Calculated properties

Ta2CoB2 (Immm, #71) by r2SCAN → average Bader volume per Ta atom 12.4 Å³, average Bader volume per Co atom 11.1 Å³, average Bader volume per B atom 9.4 Å³
KReBr6 (C2/c, #15) by r2SCAN+rVV10 → average Bader volume per K atom 20.2 Å³, average Bader volume per Re atom 14.3 Å³, average Bader volume per Br atom 34.7 Å³
Ra5SrS6 (C2/m, #12) by r2SCAN+rVV10 → average Bader volume per Ra atom 32.0 Å³, average Bader volume per Sr atom 20.6 Å³, average Bader volume per S atom 38.4 Å³
BaCaPt2Ga4 (Amm2) by r2SCAN → average Bader volume per Ba atom 25.8 Å³, average Bader volume per Ca atom 15.5 Å³, average Bader volume per Pt atom 26.2 Å³, average Bader volume per Ga atom 20.4 Å³
La2Pd3CuSn4 (P-4m2, #115) by r2SCAN → average Bader volume per La atom 23.5 Å³, average Bader volume per Pd atom 22.7 Å³, average Bader volume per Cu atom 17.0 Å³, average Bader volume per Sn atom 23.1 Å³
PbYCuS3 (Pnma, #62) by r2SCAN → average Bader volume per Pb atom 23.6 Å³, average Bader volume per Y atom 14.2 Å³, average Bader volume per Cu atom 13.0 Å³, average Bader volume per S atom 26.6 Å³
Y2Fe5C4 (Fmmm, #69) by r2SCAN → average Bader volume per Y atom 13.7 Å³, average Bader volume per Fe atom 10.3 Å³, average Bader volume per C atom 10.5 Å³
Bi2MoSbO8 (Cmmm, #65) by r2SCAN+U → average Bader volume per Bi atom 17.1 Å³, average Bader volume per Mo atom 10.5 Å³, average Bader volume per Sb atom 9.8 Å³, average Bader volume per O atom 14.3 Å³
C11H11F3N2O4S (P-1) by r2SCAN+rVV10 → average Bader volume per C atom 9.5 Å³, average Bader volume per H atom 5.4 Å³, average Bader volume per O atom 17.1 Å³, average Bader volume per N atom 12.2 Å³, average Bader volume per S atom 4.9 Å³, average Bader volume per F atom 15.1 Å³
LaPt (Pnma, #62) by r2SCAN → average Bader volume per La atom 21.9 Å³, average Bader volume per Pt atom 28.7 Å³
La3Cu3Ag (C2/m, #12) by r2SCAN → average Bader volume per La atom 25.8 Å³, average Bader volume per Cu atom 22.2 Å³, average Bader volume per Ag atom 23.5 Å³
Gd5Au2Sb (I4/mcm, #140) by r2SCAN → average Bader volume per Gd atom 22.4 Å³, average Bader volume per Au atom 32.3 Å³, average Bader volume per Sb atom 41.7 Å³
Cr2VS4 (Cm, #8) by r2SCAN → average Bader volume per Cr atom 9.6 Å³, average Bader volume per V atom 10.0 Å³, average Bader volume per S atom 21.7 Å³
Sc2CoSi (Amm2, #38) by r2SCAN → average Bader volume per Sc atom 11.7 Å³, average Bader volume per Co atom 22.3 Å³, average Bader volume per Si atom 23.8 Å³
Ta2PdSe2S4 (C2/m, #12) by r2SCAN+rVV10 → average Bader volume per Pd atom 17.9 Å³, average Bader volume per Ta atom 12.1 Å³, average Bader volume per Se atom 25.2 Å³, average Bader volume per S atom 23.5 Å³
CsNiPaTe3 (P21/m, #11) by r2SCAN+rVV10 → average Bader volume per Cs atom 38.1 Å³, average Bader volume per Ni atom 15.6 Å³, average Bader volume per Pa atom 21.8 Å³, average Bader volume per Te atom 41.3 Å³
WPt9Cu2 (P4/mmm) by r2SCAN → average Bader volume per W atom 12.2 Å³, average Bader volume per Pt atom 16.0 Å³, average Bader volume per Cu atom 10.1 Å³
Sc2MgFe (P4/mmm, #123) by r2SCAN → average Bader volume per Sc atom 13.9 Å³, average Bader volume per Mg atom 23.2 Å³, average Bader volume per Fe atom 29.2 Å³
C12H9Cl4N2O2 (P-1, #2) by r2SCAN+rVV10 → average Bader volume per C atom 8.8 Å³, average Bader volume per H atom 5.0 Å³, average Bader volume per O atom 16.0 Å³, average Bader volume per N atom 14.2 Å³, average Bader volume per Cl atom 27.7 Å³
Ba8Pd2Pt (C2/m, #12) by r2SCAN → average Bader volume per Ba atom 46.6 Å³, average Bader volume per Pd atom 48.6 Å³, average Bader volume per Pt atom 48.0 Å³
Ba3Au4Ga2 (C2/m) by r2SCAN → average Bader volume per Ba atom 27.4 Å³, average Bader volume per Au atom 31.7 Å³, average Bader volume per Ga atom 23.1 Å³
YCu6Ga4 (P-6m2, #187) by r2SCAN → average Bader volume per Y atom 15.9 Å³, average Bader volume per Cu atom 14.0 Å³, average Bader volume per Ga atom 15.3 Å³
CsLiCd2Br6 (C2/c) by r2SCAN+rVV10 → average Bader volume per Cs atom 37.9 Å³, average Bader volume per Li atom 4.2 Å³, average Bader volume per Cd atom 18.9 Å³, average Bader volume per Br atom 39.6 Å³
La2Rh3ZnSn4 (P-4m2, #115) by r2SCAN → average Bader volume per La atom 23.1 Å³, average Bader volume per Rh atom 23.1 Å³, average Bader volume per Zn atom 17.1 Å³, average Bader volume per Sn atom 22.3 Å³